Computed values

crystal & space group & case & theory & remark & result \\
\hline
Ti2Ru3Sb2 & R3m & - & LDA & doubtful: it includes the strain energy of another functional's geometry & formation energy -0.55 eV/atom \\
hexagonal HfZr$_6$In & P$\bar{6}$m2 & - & r2SCAN & - & formation energy -0.12 eV/atom \\
orthorhombic Tl$_2$K$_2$SeS & Pmc2$_1$ & 1/1 superlattice & PET-OMat-S (machine-learned potential) & - & elastic Debye temperature 122.4 K \\
hexagonal Mg$_2$PdAl & P6$_3$/mmc & - & EAM (force field) & - & volume 20.1 Å³/atom \\
orthorhombic La$_2$VWN$_4$ & Pmmm & 3/3 superlattice & HSE06 & - & formation energy -1.13 eV/atom \\
monoclinic LaTaO$_4$ & P2/c & - & HSE06 & - & density 7.727 g/cm³; mean distance to the nearest neighbour 2.001 Å; lattice constant a 5.312 Å; lattice constant b 5.722 Å; lattice constant c 5.467 Å; β of the conventional cell 96.76 ° \\
trigonal NaCuMnSe$_2$ & P3m1 & - & r2SCAN & - & largest spin moment on one atom 4.339 μB \\
monoclinic Ti$_2$Co$_2$SiGe & P2$_1$/m & 2/2 superlattice & r2SCAN & - & density of states within about 0.4 eV of the Fermi level 0.707 states/eV per atom \\
ZnGePSb & Cc & - & HSE06 & - & mean distance from Ge to its 4 nearest neighbours 2.493 Å \\
monoclinic YScC$_3$N$_6$ & P2$_1$/m & 2/2 superlattice & r2SCAN & - & electron effective mass 0.95 m_e \\
orthorhombic CrMnP$_2$ & Pmn2$_1$ & - & optB86b-vdW & - & magnetic moment 0.33 μB/atom \\
tetragonal BaSrMg$_4$Cu$_2$In$_2$ & P4mm & 1/1 superlattice & HSE06 & - & theoretical band gap 0.00 eV \\